{"compound": "gas-phase dissociative electron attachment e⁻ + MoMe6 → MoMe5⁻ + CH3", "method": "B2GP-PLYP-D3(BJ)//ωB97X-D3(BJ)", "remark": "not checked against measurements", "thermochemical threshold at 0 K [eV]": 0.02}
{"compound": "the gas-phase dissociative electron attachment e⁻ + LaH(NHMe)2 → La(NHMe)2⁻ + H", "method": "CCSD(T)//ωB97X-D3(BJ)", "remark": "not checked against measurements", "thermochemical threshold at 0 K [eV]": 2.06}
{"compound": "the gas-phase dissociative electron attachment e⁻ + TaCl2Br2 → TaCl2Br + Br⁻", "method": "PBE0-D3(BJ)//ωB97X-D3(BJ)", "remark": "not checked against measurements; a ground state's spin is unsure", "thermochemical threshold at 0 K [eV]": 0.56}
{"compound": "gas-phase dissociative ionization e⁻ + AlMeBr2 → AlBr2⁺ + CH3 + 2 e⁻", "method": "PBE0-D3(BJ)//ωB97X-D3(BJ)", "remark": "not checked against measurements", "thermochemical threshold at 0 K [eV]": 11.01}
{"compound": "the gas-phase dissociative electron attachment e⁻ + NiH(acac) → NiH + acac⁻", "system": "acac: acetylacetonato", "method": "B2GP-PLYP-D3(BJ)//ωB97X-D3(BJ)", "remark": "not checked against measurements; spin-contaminated", "thermochemical threshold at 0 K [eV]": 1.22}
{"compound": "gas-phase OH⁺ formation via e⁻ + BF2(OH) → BF2 + OH⁺ + 2e⁻", "method": "ωB97M-V//ωB97X-D3(BJ)", "remark": "not checked against measurements", "thermochemical threshold at 0 K [eV]": 19.46}
{"compound": "the gas-phase dissociative ionization e⁻ + MoCp(CO)3 → MoCp(CO)2 + CO⁺ + 2 e⁻", "method": "PBE0-D3(BJ)//ωB97X-D3(BJ)", "remark": "not checked against measurements", "thermochemical threshold at 0 K [eV]": 16.18}
{"compound": "gas-phase dissociative ionization e⁻ + Ni(CO)2(CNMe) → Ni(CO)2⁺ + CNMe + 2 e⁻", "system": "CNMe: methyl isocyanide", "method": "ωB97M-V//ωB97X-D3(BJ)", "remark": "not checked against measurements; far from the other functionals; the double hybrid and the other functionals disagree", "thermochemical threshold at 0 K [eV]": 8.65}
{"compound": "electron-induced ion-pair dissociation of gaseous TaCl5(PH3) into PH3⁺ and TaCl5⁻", "method": "ωB97M-V//ωB97X-D3(BJ)", "remark": "not checked against measurements", "thermochemical threshold at 0 K [eV]": 7.71}
{"compound": "S⁺ fragment ion production via e⁻ + SbS2 → SbS + S⁺ + 2e⁻ in the gas phase", "method": "CCSD(T)//ωB97X-D3(BJ)", "remark": "not checked against measurements", "thermochemical threshold at 0 K [eV]": 12.61}
{"compound": "reaction GaCl2Br(g) + e⁻ → GaClBr(g) + Cl⁻(g)", "method": "r2SCAN-D4//ωB97X-D3(BJ)", "remark": "not checked against measurements", "thermochemical threshold at 0 K [eV]": 0.46}
{"compound": "gas-phase reaction e + Sr(OH) → OH⁺ + Sr + 2e", "method": "r2SCAN-D4//ωB97X-D3(BJ)", "remark": "not checked against measurements", "thermochemical threshold at 0 K [eV]": 17.32}
{"compound": "gas-phase dissociative electron attachment e⁻ + C6H5Cl → Ph⁻ + Cl", "system": "parent molecule: chlorobenzene", "method": "B2GP-PLYP-D3(BJ)//ωB97X-D3(BJ)", "remark": "not checked against measurements", "thermochemical threshold at 0 K [eV]": 3.07}
{"compound": "reaction WCl4(NH2)(g) + e⁻ → WCl4⁺(g) + NH2(g) + 2e⁻", "method": "r2SCAN-D4//ωB97X-D3(BJ)", "remark": "not checked against measurements", "thermochemical threshold at 0 K [eV]": 11.07}
{"compound": "gas-phase dissociative ionization e⁻ + HfI(NMe2) → HfI + NMe2⁺ + 2 e⁻", "method": "B2GP-PLYP-D3(BJ)//ωB97X-D3(BJ)", "remark": "not checked against measurements; spin-contaminated; a ground state's spin is unsure; the ion is taken intact, though it has a lower isomer", "thermochemical threshold at 0 K [eV]": 13.12}
{"compound": "the gas-phase dissociative ionization e⁻ + SiBr2 → SiBr⁺ + Br + 2 e⁻", "method": "ωB97M-V//ωB97X-D3(BJ)", "remark": "not checked against measurements", "thermochemical threshold at 0 K [eV]": 10.80}
{"compound": "dissociative attachment of a free electron to an isolated NiF molecule producing Ni and F⁻", "method": "CCSD(T)//ωB97X-D3(BJ)", "remark": "not checked against measurements", "thermochemical threshold at 0 K [eV]": 1.13}
{"compound": "gas-phase dissociative ionization e⁻ + W(C2Me2)(CO)4 → W(C2Me2)(CO)3 + CO⁺ + 2 e⁻", "system": "C2Me2: 2-butyne", "method": "PBE0-D3(BJ)//ωB97X-D3(BJ)", "remark": "not checked against measurements", "thermochemical threshold at 0 K [eV]": 15.99}
{"compound": "H-loss channel forming SiFClI⁻ in DEA to gaseous SiHFClI", "method": "B2GP-PLYP-D3(BJ)//ωB97X-D3(BJ)", "remark": "not checked against measurements", "thermochemical threshold at 0 K [eV]": 0.86}
{"compound": "F-loss channel forming MoF2Cl2⁻ in DEA to gaseous MoF3Cl2", "method": "ωB97M-V//ωB97X-D3(BJ)", "remark": "not checked against measurements", "thermochemical threshold at 0 K [eV]": 0.90}
{"compound": "dissociative electron attachment to gas-phase Zr(SH)2 forming SH⁻ and Zr(SH)", "method": "B2GP-PLYP-D3(BJ)//ωB97X-D3(BJ)", "remark": "not checked against measurements; a ground state's spin is unsure", "thermochemical threshold at 0 K [eV]": 2.02}
{"compound": "gas-phase dissociative ionization e⁻ + AlBr3(NCMe) → AlBr3 + MeCN⁺ + 2 e⁻", "system": "NCMe: acetonitrile", "method": "ωB97M-V//ωB97X-D3(BJ)", "remark": "not checked against measurements", "thermochemical threshold at 0 K [eV]": 13.04}
{"compound": "the gas-phase dissociative electron attachment e⁻ + RuF2(NH2) → RuF(NH2) + F⁻", "method": "CCSD(T)//ωB97X-D3(BJ)", "remark": "not checked against measurements; a ground state's spin is unsure", "thermochemical threshold at 0 K [eV]": 0.55}
{"compound": "F-loss channel forming InF2⁻ in DEA to gaseous InF3", "method": "ωB97M-V//ωB97X-D3(BJ)", "remark": "not checked against measurements", "thermochemical threshold at 0 K [eV]": 1.19}